DFT results

Ag4Au2TaNbS8 [P-4m2] | r2SCAN meta-GGA | density: 5.162 g/cm3 | mean nearest-neighbor separation: 2.412 Å | lattice parameter along the a axis: 8.613 Å | cell parameter along the c axis: 5.880 Å | average distance from Ag to its 4 nearest neighbors: 2.546 Å | average distance from Au to its 4 nearest neighbors: 2.502 Å